{"formula": "Y3InSe6", "sg": "No. 36", "xc": "r2SCAN+rVV10", "density [g/cm³]": 5.34, "energy above competing phases [meV/atom]": 17, "cohesive energy [eV/atom]": 4.98}
{"formula": "Mn2ScO6", "sg": "No. 162", "case": "temperature: 300", "xc": "Boltzmann equation in PET-OMat, on a structure that the potential relaxed and DFT didn't", "mean width of the phonons, as a share of their frequency, at 300 K by the Boltzmann equation in a learned potential [%]": 1.20, "share of the lattice thermal conductivity that is tunnelling between modes at 300 K by the Boltzmann equation in a learned potential [%]": 3.00, "share of the heat-carrying phonons' scattering that is by four-phonon collisions at 300 K by the Boltzmann equation in a learned potential [%]": 5.0, "free path beyond which half of the heat is carried at 300 K by the Boltzmann equation in a learned potential [nm]": 22.4}
{"formula": "ordered In0.5Al0.5N", "sg": "No. 33", "xc": "G0W0 with spin-orbit coupling", "calculated band gap [eV]": 3.08, "measured": "In0.5Al0.5N (alloy, wurtzite, P63mc): optical gap 2.56 eV (film, sputtered on sapphire, degenerate n-type 10^20-10^21 cm-3, Burstein-Moss shifted)"}
{"formula": "LaZn3As3", "sg": "Pnma", "case": "(100) surface", "xc": "r2SCAN", "ionization potential [eV]": 4.58}
{"formula": "Na6OTe2", "sg": "No. 164", "xc": "r2SCAN", "formation energy [eV/atom]": -1.18}
{"formula": "V2SnC MAX phase", "xc": "PBEsol", "volume [Å³/atom]": 13.2}
{"formula": "(310)-oriented A15 Ti3Hg surface", "sg": "No. 223", "xc": "r2SCAN", "surface energy [J/m2]": 1.99}
{"formula": "beta-Li3TaO4", "xc": "r2SCAN", "lattice thermal conductivity along a at 300 K by the Boltzmann equation in r2SCAN [W/(m K)]": 2.88, "lattice thermal conductivity along b at 300 K by the Boltzmann equation in r2SCAN [W/(m K)]": 2.89, "lattice thermal conductivity along c at 300 K by the Boltzmann equation in r2SCAN [W/(m K)]": 3.07, "free path beyond which half of the heat is carried at 300 K by the Boltzmann equation in r2SCAN [nm]": 28.3, "mean lattice thermal conductivity with one isotope of each element at 300 K by the Boltzmann equation in r2SCAN [W/(m K)]": 2.96, "share of the heat-carrying phonons' scattering that is by four-phonon collisions at 300 K by the Boltzmann equation in r2SCAN [%]": 7.0}
{"formula": "Pb3(AsO4)2", "sg": "No. 14", "xc": "r2SCAN's bands fitted to HSE06's (with spin-orbit coupling)", "band gap of the bands used, in HSE06 with spin-orbit coupling [eV]": 4.42}
{"formula": "RbLiTe", "sg": "No. 129", "xc": "HSE06+D3", "magnetic moment [μB/atom]": 0.00}
{"formula": "Ta2Al4C5", "sg": "No. 166", "xc": "r2SCAN+rVV10", "volume [Å³/atom]": 11.2}
{"formula": "ScNi2In", "sg": "Fm-3m", "xc": "r2SCAN", "phonon-limited resistivity at 300 K along the best direction in r2SCAN, with any correction for spin-orbit coupling [μΩ cm]": 14.40}
{"formula": "SnS2", "sg": "No. 227", "xc": "HSE06", "complexity factor of the electrons in HSE06": 2.5, "electron mass in HSE06, in the lightest direction [mₑ]": 0.43, "electron mass in HSE06, in the heaviest direction [mₑ]": 0.43, "least vertical distance from the electrons' band to the next, near its edge, in HSE06 [eV]": 0.01, "assured complexity factor of the electrons in HSE06": 2.5, "assured density-of-states mass of the electrons in HSE06 [mₑ]": 0.79}
{"formula": "W6Fe7 μ phase", "xc": "r2SCAN", "bulk modulus [GPa]": 219}
{"formula": "BaAgZn", "sg": "No. 187", "xc": "r2SCAN", "plasma energy in r2SCAN [eV]": 4.77, "resistivity at 300 K of a square wire 8 nm wide in r2SCAN [μΩ cm]": 33.4, "phonon-limited resistivity at 77 K by Ziman's formula in r2SCAN [μΩ cm]": 5.32, "Drude lifetime of the electrons at 300 K [fs]": 8.9, "rise of the phonon-limited resistivity with temperature at 300 K in r2SCAN [% per K]": 0.341, "ratio of the highest to the lowest resistivity by direction in r2SCAN": 1.55}
{"formula": "SrCaSi4", "sg": "P-3m1", "xc": "r2SCAN", "magnetic moment [μB/atom]": 0.00}
{"formula": "Gd2Ni7", "sg": "No. 166", "xc": "r2SCAN", "bulk modulus [GPa]": 146}
{"formula": "RhGeAs", "sg": "No. 14", "xc": "r2SCAN+rVV10", "volume [Å³/atom]": 16.7}
{"formula": "MgCd2Te3", "sg": "Imm2", "case": "temperature: 600, bands: hse06, carriers: electrons, doping: 19", "xc": "strained cells' levels (r2SCAN, without spin-orbit coupling)", "electrons' deformation potential [eV]": 4.5}
{"formula": "TmRh3C", "sg": "No. 221", "xc": "phonons alone in r2SCAN, at 300 K", "mean free path of electrons at 300 K in r2SCAN, with any correction for spin-orbit coupling [nm]": 51.3, "phonon-limited resistivity at 300 K [μΩ cm]": 27.15}
{"formula": "ZnAlSbTe", "sg": "No. 160", "xc": "r2SCAN", "density [g/cm³]": 4.88, "energy above competing phases [meV/atom]": 9, "cohesive energy [eV/atom]": 2.88}
{"formula": "Ca2PF", "sg": "No. 59", "xc": "r2SCAN", "shear modulus [GPa]": 35, "Young's modulus [GPa]": 87}
{"formula": "SrCo2B2", "sg": "No. 139", "case": "gap: HSE06", "xc": "an index that was given by hand", "remark": "with an index that was given by hand", "mask's difference in best focus between two pitches [nm]": 13.8, "thickness for an optical density of 3 at 193 nm [nm]": 76, "contrast of the mask's dense lines [%]": 99.6, "film's refractive index n at 193 nm": 2.90, "film's extinction coefficient k at 193 nm": 1.33}
{"formula": "TbAlH6", "sg": "No. 166", "xc": "r2SCAN", "formation energy [eV/atom]": -0.37}